Formula & Space group & Case & measured & Method & Remark & Result \\
\hline
monoclinic Ga2S3 & Cc & Ta substituting for Ga (site 2 of 2), 1 in 12 & undoped Ga2S3 (Cc): band gap 2.8 eV & DD-r²SCANH & doubtful & computed widest band gap in the vicinity of the Fermi level 1.886 eV \\
Ba$_{4}$SnP & P4/mmm & neutral Sn-site vacancy, 24-atom cell & - & hybrid DFT (HSE06) & - & mean density of states in a window of roughly ±0.4 eV centred on E$_{F}$ 0.596 states/eV per atom \\
Ta$_{5}$Mo$_{4}$Pt & P4/mmm & - & - & EAM (force field) & - & lowest optical phonon frequency at Γ (imaginary shown as negative) 49.64 cm-1 \\
Sn$_{5}$Ge$_{3}$Si$_{4}$ & Pm & Bi-for-Sn substitution (site 5 of 5), 1 in 10 & - & hybrid DFT (HSE06) & - & mean density of states in a window of roughly ±0.4 eV centred on E$_{F}$ 0.163 states/eV per atom \\